DFT results

According to HSE, the (11-20) surface plane of LaAlWO6 (space group P312) (slab thickness = 10.1 Å) has an E_vac − E_VBM of 8.0 eV.
At the GGA-PBEsol level, the (11-20) surface plane of MgLaNi2P2 (space group P-3m1) (slab thickness = 5.9 Å) shows a surface energy per unit area of 1.4 J/m².